{"compound": "Bi₄O₇", "space_group": "P-1", "method": "r2SCAN+rVV10", "highest Bi-209 NQR transition frequency [MHz]": 84.5}